Simulation summary

Zn8S5Se2Te (#156) (under biaxial strain of +0.75% in the (0001) plane) was studied in r²SCAN, where its median energy of the optical transitions equals 6.148 eV, its energy relative to the unstrained cell equals 0.937 meV/atom and its mean in-plane stress, positive in tension equals 1.034 GPa.

Within TM, Sb2S3 (#167) (1.5 GPa) is found to have a median energy of the optical transitions of 3.540 eV.

Sc2TaNbO8 (#3) was studied in r²SCAN, where its median energy of the optical transitions equals 7.809 eV.

Within HSE06+BSE, AgAuCl4 (#12) is found to have a median energy of the optical transitions of 5.538 eV.